Calculated properties

1. SrRuO3 in C2/m: PBE calculated band gap 0.0 eV [experiment: SrRuO3 (Pnma): band gap 0 eV (a metal, no gap)]